CrSiTe3 (R-3), sheet, 1 layer | DFT-HSE06 | ionization potential 5.3 eV
GaAlNP (P3m1), (11-20) surface, 8.9 Å film | DFT-PBE | calculated smallest direct gap 0.575 eV